Simulation summary

Calculations on the (10-2) X1-lanthanum oxyorthosilicate surface (outermost layer O, subsurface O and O) with r2SCAN meta-GGA yield a surface energy per unit area of 0.55 J/m2.
Calculations on the (010) BaDy2NiO5 surface (space group Immm, No. 71) (outermost layer 2 O, subsurface BaDy2NiO) with r2SCAN+U yield a surface energy per unit area of 1.10 J/m2.
With r2SCAN meta-GGA, we obtain for the (102) LiPrO2 surface (space group P21/c, No. 14) (outermost layer PrO, subsurface O) a surface energy per unit area of 0.95 J/m2.
Calculations on the (010) monoclinic arsenic triselenide surface (outermost layer Se, subsurface Se and As) with r2SCAN+rVV10 yield a surface energy per unit area of 0.18 J/m2.
Calculations on the (001) BaScCo4P4 surface (space group P4/mmm, No. 123) (outermost layer half a layer of Ba, subsurface P) with r2SCAN meta-GGA yield a surface energy per unit area of 0.81 J/m2.
With r2SCAN meta-GGA, we obtain for the (010) surface of Sr3MgRh3 (space group Cmcm) (ending in 2 Sr over Rh) a surface energy per unit area of 0.70 J/m2.
With r2SCAN meta-GGA, we obtain for the (001) Y5Ir2O12 surface (space group C2/m, No. 12) (outermost layer half a layer of Ir, subsurface 2 O) a surface energy per unit area of 1.12 J/m2.
Calculations on the (010) surface of MgGa2S4 (space group C2/c) (ending in MgS2 over Ga2S2) with r2SCAN meta-GGA yield a surface energy per unit area of 0.53 J/m2.
With r2SCAN meta-GGA, we obtain for the (11-23) Sr2Zr7O16 surface (space group R-3, No. 148) (outermost layer 2 O, subsurface 3 O) a surface energy per unit area of 0.95 J/m2.
With r2SCAN meta-GGA, we obtain for the (3-2-12) surface of Sr6YGa(BO3)6 (space group R-3) (ending in O over O and 2 O) a surface energy per unit area of 0.88 J/m2.
With r2SCAN+rVV10, we obtain for the (110) digallium pentatelluride surface (space group I4/m, No. 87) (outermost layer half a layer of Te, subsurface Te and Te) a surface energy per unit area of 0.35 J/m2.
Calculations on the (101) Ru2Zn3Sn2 surface (space group Pnma, No. 62) (outermost layer Zn, subsurface Ru) with r2SCAN meta-GGA yield a surface energy per unit area of 1.52 J/m2.
With r2SCAN+rVV10, we obtain for the (110) chalcopyrite silver indium telluride surface (outermost layer AgInTe2, subsurface AgInTe2) a surface energy per unit area of 0.39 J/m2.
With r2SCAN+rVV10, we obtain for the (10-13) AlGeTe3 surface (space group P-31m, No. 162) (outermost layer Te, subsurface Te, half a layer of Ge, Te, Al, Te and Te) a surface energy per unit area of 0.25 J/m2.
Calculations on the (010) surface of Zn2MnTe3 (space group Cc) (ending in ZnMnTe2 over Zn2Te2) with r2SCAN+rVV10 yield a surface energy per unit area of 0.50 J/m2.
With r2SCAN meta-GGA, we obtain for the (11-1) pentavanadium octasulfide surface (space group C2/m, No. 12) (outermost layer S, subsurface S and V) a surface energy per unit area of 0.45 J/m2.
Calculations on the (10-1) Ba2V3O9 surface (space group P21, No. 4) (outermost layer O (out of BaO), subsurface Ba (out of BaO) and O) with r2SCAN meta-GGA yield a surface energy per unit area of 0.73 J/m2.
With r2SCAN meta-GGA, we obtain for the (010) Rh5Ga2As surface (space group Pbam, No. 55) (outermost layer half a layer of RhAs, subsurface Rh) a surface energy per unit area of 1.86 J/m2.
Calculations on the (10-14) ilmenite-type nickel titanate surface (outermost layer O, subsurface 2 O) with r2SCAN+U yield a surface energy per unit area of 1.12 J/m2.
With r2SCAN meta-GGA, we obtain for the (011) Gd2W4O15 surface (space group P21/c, No. 14) (outermost layer O, subsurface 2 O) a surface energy per unit area of 0.57 J/m2.
Calculations on the (010) surface of GeAs2O7 (space group P-1) (ending in half a plane of Ge over O) with r2SCAN meta-GGA yield a surface energy per unit area of 1.02 J/m2.
Calculations on the (100) surface of NiCo5S8 (space group F-43m) (ending in half a plane of Ni over 2 S) with r2SCAN meta-GGA yield a surface energy per unit area of 0.83 J/m2.
With r2SCAN meta-GGA, we obtain for the (100) TiWCu surface (space group P4/nmm, No. 129) (outermost layer half a layer of TiWCu, subsurface TiWCu) a surface energy per unit area of 3.06 J/m2.
With r2SCAN meta-GGA, we obtain for the (010) surface of Ca2Mg2As3 (space group C2/m) (ending in Ca2Mg2As3 over Ca2Mg2As3) a surface energy per unit area of 0.92 J/m2.
Calculations on the (100) half-Heusler MgNiSb surface (space group F-43m, No. 216) (outermost layer half a layer of Ni, subsurface MgSb) with r2SCAN meta-GGA yield a surface energy per unit area of 1.23 J/m2.
Calculations on the (001) surface of Ba3ScBi3 (space group P21/c) (ending in Ba over Bi) with r2SCAN+rVV10 yield a surface energy per unit area of 0.51 J/m2.
Calculations on the (100) surface of Heusler ScNi2Sn (space group Fm-3m) (ending in half a plane of Ni over ScSn) with r2SCAN meta-GGA yield a surface energy per unit area of 1.78 J/m2.
Calculations on the (1-10) Gd2Mo4O15 surface (space group P-1, No. 2) (outermost layer O, subsurface Gd and O) with r2SCAN meta-GGA yield a surface energy per unit area of 0.42 J/m2.
Calculations on the (100) surface of NbRh (space group Pmma) (ending in NbRh over NbRh) with r2SCAN meta-GGA yield a surface energy per unit area of 2.29 J/m2.
Calculations on the (101) SrAgGa6 surface (space group P4/mmm, No. 123) (outermost layer half a layer of Sr, subsurface Ga) with r2SCAN meta-GGA yield a surface energy per unit area of 0.88 J/m2.
With r2SCAN+rVV10, we obtain for the (111) surface of rock-salt LaSb (space group Fm-3m) (ending in half a plane of La over Sb) a surface energy per unit area of 1.43 J/m2.
Calculations on the (001) Ba2CuF6 surface (space group Cmce, No. 64) (outermost layer half a layer of F, subsurface F) with r2SCAN meta-GGA yield a surface energy per unit area of 0.53 J/m2.